| crystal | space group | system | method | remark | result | expt. |
|---|---|---|---|---|---|---|
| tetragonal MnNiZn₂ | P4/mmm, #123 | - | PET-OMat-S (machine-learned potential) | without LO-TO splitting | top zone-centre optical mode 247 cm-1 | - |
| cubic Cl₄CsK₃ | Im3̄m, #229 | - | DFT-LDA | - | shear sound speed (polycrystalline) 2.227 km s⁻¹; Debye temperature from elastic wave velocities 248.1 K | - |
| rhombohedral MgO (magnesia) | R3̄m, #166 | neutral Li in an interstitial position (Liᵢ), (111) biaxial strain ε = -2.4%, 32-atom cell, Mg-rich limit | SevenNet-l3i5 (machine-learned potential) | - | E_f 4.4 eV | - |
| triclinic Ge₂Mg₃N₈Si₂Zn | P1, #1 | - | PET-OMat-S (machine-learned potential) | - | bulk modulus B 162 GPa | - |
| hexagonal MoN₄Nb₂Ti | P6̄m2, #187 | neutral vacant N site (VN) (next to 3 Mo and 3 Nb), supercell size: 32 atoms | DFT (PBE) | - | density of states within about 0.4 eV of the Fermi energy 0.541 states/eV per atom; spin polarization near EF -2.99 %; highest spin magnetic moment among all atomic sites 0.160 μ_B | - |
| rhombohedral C₂NbTi | R3̄m, #166 | - | rSCAN | - | density of states within about 0.2 eV of the Fermi energy 0.296 states/eV per atom; average Fermi velocity 6.628 10⁵ m/s | - |
| orthorhombic NbScSi₂ | Pmn2₁, #31 | Ti-on-Nb substitution (TiNb), 12.5% Ti-doped, at a (010) biaxial strain of -2.4% (ordered structure's axes) | DFT (PBEsol) | - | length of lattice vector a 3.571 Å; length of lattice vector b 7.033 Å; c 5.005 Å; average of the 7 shortest interatomic distances from the doping site 2.637 Å; ΔV/V (per-atom volumes) 0.063 % | - |
| monoclinic CaCu₄Ge₄La(010) surface | C2/m, #12 | thickness t = 8.4 Å | DFT (PBE) | - | average nearest-neighbor distance ⟨dNN⟩ 2.567 Å; film thickness t from the outermost nuclear positions 6.826 Å; shortest interatomic distance 2.409 Å | - |
| monoclinic GeO₄Si | P2₁, #4 | - | DFT-LDA | - | formation energy -2.3 eV per atom | - |
| cuprite copper(I) oxide(111) surface | - | thickness t = 9.9 Å | HSE06 hybrid DFT | - | electron affinity χ 3.9 eV | Cu2O (cuprite, Pn-3m): electron affinity = 3.3 eV (approximate) |
| rhombohedral BiSbSnTe₄ | R3̄m, #166 | 2D sheet, 1L | DFT-LDA | - | VBM depth below vacuum 5.2 eV | - |
| orthorhombic BiSbTe₃ | Pmc2₁, #26 | neutral vacant Bi site (VBi) (site 2 of 2), supercell size: 40 atoms | PBE+D3(BJ) | - | computed E_LUMO − E_HOMO 0.000 eV | - |